First-principles data

crystal  case  functional  remark  intrinsic-atomic-orbital (IAO) charge of Si (ground state) [e]
SiO₂ on (11-20) 4H-SiC  Si atom (bonded to 3 O at 1.60 to 1.85 Å and 1 C at 1.88 Å; 2.5 Å from the defect's centre; 1.0 Å into the amorphous SiO2 from the interface) at an O vacancy (charge +2; 1.7 Å into the amorphous SiO2 from the interface) in a stack  HSE06  one small model of the interface; a bond of the stack has broken  1.62